Calculated properties

SrAu5 [P6/mmm, hexagonal] by PBEsol + Boltzmann transport (remark: the same calculation in r2SCAN missed its lab check) => a-axis phonon-limited resistivity at 373 K 23.6 μΩ-cm, c-axis phonon-limited resistivity at 373 K 8.68 μΩ-cm, ρ_ph,avg at 373 K (average over directions) 15.0 μΩ-cm